Calculated properties

With PBEsol, we obtain for tetragonal Zn2GeSiN4 (I-42m, No. 121) a Debye temperature ΘD from the average sound velocity of 659.4 K.
With PBEsol, we obtain for monoclinic Ge4S2SeTe (Cm, No. 8) a Debye temperature ΘD from the average sound velocity of 255.5 K.
With GFN1-xTB (tight binding), we obtain for ScInGaAl3P6 (P3) a Debye temperature ΘD from the average sound velocity of 340.1 K.
With PBEsol, we obtain for orthorhombic TiNiB4 (Cmmm, No. 65) a Debye temperature ΘD from the average sound velocity of 805.3 K.
Calculations on CsRb3S2 (P-4m2) with PBEsol yield a Debye temperature ΘD from the average sound velocity of 147.7 K.
Calculations on orthorhombic Cd2HgZnTe3S (Pmm2, No. 25) with SevenNet-l3i5 (machine-learned potential) yield a Debye temperature ΘD from the average sound velocity of 161.7 K.
Calculations on orthorhombic In4NPAs2 (Amm2, No. 38) with PET-MAD-S 1.6 (machine-learned potential) yield a Debye temperature ΘD from the average sound velocity of 261.1 K.
With PBEsol, we obtain for CaHfN2 (I-42d) a Debye temperature ΘD from the average sound velocity of 273.1 K.
With PBEsol, we obtain for CaAgAsO4 (I-4) a Debye temperature ΘD from the average sound velocity of 163.5 K.
With PBEsol, we obtain for monoclinic Sr2OBrI (C2/m, No. 12) a Debye temperature ΘD from the average sound velocity of 129.1 K.
Calculations on rhombohedral Ba2AgN (R3m, No. 160) with PBEsol yield a Debye temperature ΘD from the average sound velocity of 168.4 K.
Calculations on LaAuCu2 (R3m) with PBEsol yield a Debye temperature ΘD from the average sound velocity of 217.8 K.
With PET-OMat-S (machine-learned potential), we obtain for triclinic InGa5P4As2 (P1, No. 1) a Debye temperature ΘD from the average sound velocity of 352.9 K.
Calculations on HfIn2 (P4/mmm) with HSEsol yield a Debye temperature ΘD from the average sound velocity of 198.5 K.
Calculations on Mg4HgS5 (R3m) with PBEsol yield a Debye temperature ΘD from the average sound velocity of 270.2 K.
Calculations on NaCdP (P63/mmc) with GAM yield a Debye temperature ΘD from the average sound velocity of 232.9 K.
Calculations on orthorhombic Ag4Al (Immm, No. 71) with r2SCAN yield a Debye temperature ΘD from the average sound velocity of 238.0 K.
Calculations on VCu2 (Cmcm) with MACE-MPA-0 (machine-learned potential) yield a Debye temperature ΘD from the average sound velocity of 362.0 K.
With PBEsol, we obtain for orthorhombic TaNb2Si6 (C222, No. 21) a Debye temperature ΘD from the average sound velocity of 631.9 K.
With BLYP, we obtain for trigonal SrCoO6I (P312, No. 149) a Debye temperature ΘD from the average sound velocity of 416.1 K.
Calculations on orthorhombic W2Ru5Ag (Amm2, No. 38) with PBEsol yield a Debye temperature ΘD from the average sound velocity of 454.6 K.
With PET-MAD-S 1.6 (machine-learned potential), we obtain for orthorhombic Ga3In2P4Sb (Imm2, No. 44) a Debye temperature ΘD from the average sound velocity of 314.0 K.
With HSE06, we obtain for TiPdGeSi (Pmn21) a Debye temperature ΘD from the average sound velocity of 396.6 K.
Calculations on trigonal Ga3AlSbAs3 (P3m1, No. 156) with HSE06 yield a Debye temperature ΘD from the average sound velocity of 330.9 K.
With PBEsol, we obtain for rhombohedral CaScSe2 (R-3m, No. 166) a Debye temperature ΘD from the average sound velocity of 367.2 K.
Calculations on hexagonal YLa (P-6m2, No. 187) with PBEsol yield a Debye temperature ΘD from the average sound velocity of 178.7 K.
Calculations on monoclinic Rb4AuHCl2 (P2/m, No. 10) with PBEsol yield a Debye temperature ΘD from the average sound velocity of 141.1 K.
Calculations on trigonal KSnAs (P3m1, No. 156) with HSE06 yield a Debye temperature ΘD from the average sound velocity of 208.8 K.
With HSE06, we obtain for tetragonal Ti2MoSn (P4/mmm, No. 123) a Debye temperature ΘD from the average sound velocity of 387.9 K.
With HSE12s, we obtain for tetragonal Ti2CuSn (P4/mmm, No. 123) a Debye temperature ΘD from the average sound velocity of 363.1 K.
Calculations on Y2ZnGeN4 (I-4) with LDA yield a Debye temperature ΘD from the average sound velocity of 355.3 K.
Calculations on orthorhombic Cu2CdSiS2Se2 (Fmm2, No. 42) with PBEsol+D3 yield a Debye temperature ΘD from the average sound velocity of 269.3 K.